We ran LDA on rescaled PBEsol geometries on the open [11-2] step on the (111) surface of platinum (Pt) (space group Fm-3m) (non-reconstructed (132) vicinal slab, 1 ML step height, 5.5 Å terrace width) (remark: such dipoles came out smaller than the few measured ones) and found that its dipole moment per step-edge period μ_step (positive for a work function decrease) is 0.189 D.
We ran GGA-PBEsol on the [0001] step on the (10-10) surface of cobalt metal (Co) (space group P6_3/mmc) ((3-1-20) vicinal slab, no reconstruction, step height 1 layer, terrace width 6.1 Å, short first interlayer spacing on the terrace, second-lowest-energy step-edge termination (PBEsol), minimum coordination number 5 at Co) (remark: such dipoles came out smaller than the few measured ones) and found that its dipole moment per step-edge period μ_step (positive for a work function decrease) is 0.331 D.
When the open step along [11-2] on the (111) surface of NiSi2 (fluorite structure, unreconstructed, terrace ending in a whole Si-Ni-Si layer, one layer high, from the vicinal (597) surface with terraces 13.3 Å wide, second lowest-energy edge termination in PBEsol at midway chemical potentials, whose least coordinated atom is Si with 5 neighbours, with 1 more Si atom per period than the crystal and its terraces would have) is calculated with LDA on rescaled PBEsol geometries (remark: such dipoles came out smaller than the few measured ones), the dipole moment per step-edge period μ_step (positive for a work function decrease) is -0.283 D.